- HF adsorbed on Si-terminated NbSi2(10-12): detailed balance with unit sticking on rev-vdW-DF2 (remark: this method missed its lab check on binding energies) log10 of the desorption rate constant in s⁻¹ (200 °C) 11.9, log10 of the desorption rate constant in s⁻¹ (300 °C) 12.2, log10 of the desorption rate constant in s⁻¹ (400 °C) 12.4